Computed values

Within MACE-MPA-0 (machine-learned potential), Ru2N (R-3m) (strained +3.6% in shear between [0001] and [1-100]) is found to have an energy relative to the unstrained cell of 2.129 meV/atom and a shear stress of 1.749 GPa.
ScGaBi2O6 (R3) (uniaxial strain ∥ [11-20]: -0.8%) was studied in DFT (PBE), where its energy relative to the unstrained cell equals 0.346 meV/atom and its uniaxial stress, positive in tension equals -0.943 GPa.
ordered AgCl0.5Br0.5 (Imma) (+3.6% (001) biaxial strain, out-of-plane dimension fixed) was studied in DFT (PBE), where its energy relative to the unstrained cell equals 13.01 meV/atom and its mean in-plane stress, positive in tension equals 2.537 GPa.
ZrTiCl8 (P2) (+0.5% biaxial strain in the (001) plane) was studied in PBE+D3(BJ), where its energy relative to the unstrained cell equals -0.011 meV/atom and its mean in-plane stress, positive in tension equals 0.183 GPa.